low-cristobalite SiO₂ (101) facet terminated by single silanols at 4.9/nm², C atom (in C7H11HfN; bonded to 3 H and N; one of 2 alike) of the adsorbed product of the step O-Hf(C5H5)(NMe2)2* + H → O-Hf(C5H5)(NMe2)* + HNMe2 (earlier: HfCp(NMe2)3 binds at O-H and loses NMe2 as HNMe2), coverage = 0.61/nm2 by r²SCAN ΔSCF on r²SCAN+rVV10 geometries (remark: its lab check passed, but had no case like this; the product may have lower forms) → EB(C 1s) (adsorbate-free surface E_vac = 0, calibrated to one experimental line) 290.43 eV
amorphous form of InGaZnO₄, O atom (bonded to 1 In, 1 Ga and 1 Zn; 3.01 Å from the defect) at an O vacancy holding one H (charge -1; as H on metal; the missing O was bonded to 2 In and 1 Ga; nearest metals In at 1.9 Å, In at 2.5 Å, Ga at 3.1 Å, Ga at 3.7 Å and Ga at 3.8 Å) by LAK on r²SCAN geometries (remark: such values missed their lab check; a learned potential made the glass; it may ionize in a larger cell; metals trap two of the electrons, and in HSE06 such forms are almost never as stable as charge +1) → ¹⁷O quadrupolar coupling constant C_Q 4.73 MHz
the aqueous oxidation of the Ge-Si bond of Ge(SiH3)(OH)2-SiH3 (a cluster model of SiGe) by HO2⁻, 3 further explicit waters, etchant at 1 mol/L, multistep oxidation by ωB97M-V/SMD//B3LYP-D4 (remark: this method missed its lab check) → ΔG(separated reactants → reactant complex) at 25 °C 20.9 kJ/mol, Gibbs free energy at 25 °C of adduct intermediate Int1 referenced to the infinitely separated reactants 6.0 kJ/mol, Gibbs energy of the second transition state relative to the separated reactants (Si-O forms and Ge-O breaks, 25 °C) 21.5 kJ/mol, Gibbs energy of the second intermediate relative to the separated reactants (with the bond whole, 25 °C) 4.3 kJ/mol, Gibbs free energy change from the isolated reactants to transition state 3 (germanium–silicon bond scission) at 25 °C 12.0 kJ/mol, Gibbs energy of the third intermediate relative to the separated reactants (with the bond broken and nothing in its place, 25 °C) -16.3 kJ/mol
clean (0001) facet of Ru, H2 adsorbed on a full inhibitor layer of (dimethylamino)trimethylsilane (bound by SiMe3(NMe2) → SiC5H14N* + ½ H2; 1.9 per nm²), surface cell area 1.57 nm² by RPBE//r²SCAN+rVV10 (remark: r2SCAN+rVV10 missed its lab check on layers' densities and losses; includes a rearrangement of the surface; the adsorbed molecule has a nearly broken bond) → molecular E_ads, negative for exothermic adsorption 0.17 eV
carbon (space group Fd3̄m), PKA on the C sublattice, E_PKA = 39.1 eV, one run, T = 0 K, 184 atoms, CN = 4 (C), initial velocity along [-1 -0.52 -0.09], 43° off the PKA→bonded neighbor vector, impact parameter b = 0.8 Å to C 2.4 Å ahead by r²SCAN molecular dynamics → PKA displacement at t = 24.57 fs 2.37 Å, PKA displacement at t = 36.2 fs 2.62 Å, PKA displacement at t = 54.22 fs 2.30 Å, PKA displacement at t = 81.01 fs 1.99 Å, PKA displacement at t = 122.18 fs 1.92 Å, PKA displacement at t = 180.42 fs 2.07 Å
β-gallium(III) oxide, nitrogen atom occupying an oxygen lattice site, 4i lattice site, nearest-neighbour shell of 3 Ga atoms, mean separation 1.87 Å by HSE06 (remark: not checked against measurements) → maximum stable charge state, q_max 1 e, minimum stable charge state -1 e
tetragonal polymorph of ZrO₂ (P42/nmc) with silicon replacing 9.38% of the host cations, fully relaxed, single Zr₂₉Si₃O₆₄ SQS by HSE06 (remark: not checked against measurements; the tetragonal cell is distorted, and is tetragonal only on average) → shortest cell edge in the pseudocubic setting 5.038 Å, middle pseudocubic lattice parameter 5.043 Å, long-axis lattice parameter of the pseudocubic cell 5.247 Å
clean (110) facet of W, reaction AlMe3 → AlMe2* + Me* (AlMe3 = trimethylaluminium) at a full inhibitor layer of butanethiol (bound by BuSH → C4H9* + S* + ½ H2; 2.7 per nm²), surface cell area 1.48 nm² by optB88-vdW//r²SCAN+rVV10 (remark: not checked against measurements; the inhibitors move aside, over an unknown barrier; the top may be a constrained point on the way into the layer) → TS energy relative to separated reactants -0.21 eV
NH3 adsorbed on bare Pt(111), coverage 0.94 per nm², intact by r²SCAN+rVV10 → adsorbate net charge from Bader analysis 0.27 e, work function shift upon adsorption -1.08 eV
amorphous InGaZnO_x (In/Ga/Zn molar ratio 1/1/2), O atom (neighbours Ga at 1.84 Å (which has 4 O), Zn at 2.01 Å (3 O), Zn at 2.10 Å (4 O), In at 2.21 Å (6 O); 3.74 Å from the defect) at an O vacancy (charge +2; the missing O was bonded to 3 In and 1 Zn; nearest metals In at 2.1 Å, In at 2.2 Å, Zn at 2.4 Å, In at 2.8 Å and Zn at 3.5 Å) by r²SCAN (remark: such values missed their lab check; a learned potential made the glass; includes a lasting rearrangement of the glass; the sign means little, as η is near 1) → ¹⁷O quadrupolar coupling constant C_Q 3.15 MHz, ηQ 0.96
HF adsorbed on bare β-Si3N4(0001), coverage 0.67 per nm², reacted: split into F (on Si) and H (on N), 1 F-H bond opened by r²SCAN+rVV10 (remark: the surface is metastable, as it has a lower form) → length of the shortest adsorbate-to-surface F-Si bond 1.57 Å, length of the shortest adsorbate-to-surface H-N bond 1.01 Å
the reaction BH2N(C(CH3)(NCH(CH3)2))(CH(CH3)2)* → iPr-amd* + BH2* on Cu(111), iPr-amd: N,N'-diisopropylacetamidinate by harmonic transition-state theory on RPBE//rev-vdW-DF2 (remark: the reactant is unbound in this method, so this means little) → log10 kf(200 °C) in s⁻¹ -0.5, log10 kf(300 °C) in s⁻¹ 1.9, log10 kf(400 °C) in s⁻¹ 3.6
reaction MoCp(CO)2(NO)(g) + 3 O2(g) → Mo(s) + 3 CO2(g) + HCN(g) + 3 CO(g) + 2 H2(g) by ωB97M(2) with measured sublimation enthalpies (remark: the same calculation in ωB97M-V missed its lab check) → heat of reaction at 298 K (ΔH) -11.46 eV
elementary step SiH₃Cl* → SiH₂Cl* + H* on the Si termination of tetragonal MoSi₂(112) at 14.5 nm⁻² F precoverage, supercell area of 1.24 nm² by RPBE//rev-vdW-DF2 (remark: the surface itself rearranges; the layer has a lower arrangement that the search missed; the layer rearranges into a higher form than its reference, and a lower one may exist; may include a further rebuilding of the surface; the reactant is unbound in this method, so this means little) → transition-state energy relative to the adsorbed reactant 1.82 eV
isolated neutral Ar–Mn atom pair, lowest state found, V(r)/(Z_1Z_2e²/4πε_0r) by scalar-relativistic r²SCAN (remark: not checked against measurements) → screening function φ(0.5 Å) 0.0688, screening function φ(0.6 Å) 0.0483, screening function φ(0.7 Å) 0.0323, screening function φ(0.8 Å) 0.0215, screening function φ(0.9 Å) 0.0151, screening function φ(1 Å) 0.0113
gaseous Ge(OH)2, name: dihydroxogermanium by B2GP-PLYP-D3(BJ)//ωB97X-D3(BJ) (remark: not checked against measurements) → vertical ionisation energy (VIE) 10.26 eV, adiabatic ionisation potential (AIP) 9.68 eV, adiabatic electron affinity EA_ad 0.04 eV, anion vertical detachment energy 0.49 eV